Simulation summary

* AsF5 (I4/m), -1.6% biaxial strain in the (001) plane: r²SCAN+D4 computed energy band gap 5.11 eV
* rhombohedral GaN5Y4 (R-3m): MACE-MPA-0 (machine-learned potential) minimum optical phonon frequency ω_min at the Γ point (imaginary modes negative) 58.94 cm^-1
* trigonal strontium cerate (P3m1): SCAN computed minimum direct band gap 2.194 eV
* CdHgS2 (P-4m2), -2.25% biaxial strain in the (001) plane: r2SCAN strain-induced change in total energy 3.703 meV/atom, average in-plane stress (tensile positive) -1.031 GPa